| Compound | Space group | Method | Remark | Formation energy [eV per atom] |
|---|---|---|---|---|
| orthorhombic Zn2SnO4 | Pbam, orthorhombic | MS2 | doubtful: it includes the strain energy of another functional's geometry | -1.6 |
| rhombohedral PbSi7 | R3m, rhombohedral | r²SCAN+SOC | doubtful: it includes the strain energy of another functional's geometry | 0.2 |
| orthorhombic ZrSnGeSiO8 | Imm2, orthorhombic | DFT (PBE) | doubtful: it includes the strain energy of another functional's geometry | -2.1 |
| ScInGa2O6 | R3 | MACE-MPA-0 (machine-learned potential) | - | -2.3 |